transition-state theory on HSE06-D3(BJ)//r2SCAN+rVV10 predicts that the reaction O-H* + Ru(EtCp)2 → O-Ru(EtCp)* + EtCpH (Ru(EtCp)2 = bis(ethylcyclopentadienyl)ruthenium) at a full inhibitor layer of acetylacetone (enol) (bound by Hacac + OH* → C5H7O2* + H2O; 2.0 per nm²), less one molecule per cell, on a-TiO2 with a surface OH coverage of 4.1 per nm² (1.46 nm² surface unit cell, gas-phase pressure of 10 Pa) (remark: not checked against measurements; one patch of a glass that a learned potential made; with estimated vibrations) has a log₁₀ of the net reaction rate per surface site (s⁻¹) at 150 °C, side reactions ignored of -19.1, a log₁₀ of the net reaction rate per surface site (s⁻¹) at 250 °C, side reactions ignored of -15.8 and a log₁₀ of the net reaction rate per surface site (s⁻¹) at 350 °C, side reactions ignored of -13.5.